compound & space group & method & remark & result \\
\hline
NiV$_6$Ge(201) surface & #200 & DFT (PBEsol) & - & WF 4.35 eV \\
KBa6GdZr2Ti6O24 & Cm & DFT (r2SCAN) & the magnetic order is undecided & maximum local moment m$_{max}$ 6.89 Bohr magnetons; spontaneous magnetization 0.15 T; magnetic energy difference ΔE = E$_{other}$ − E$_{FM}$ (lowest-energy other order) 0.0 meV per magnetic atom \\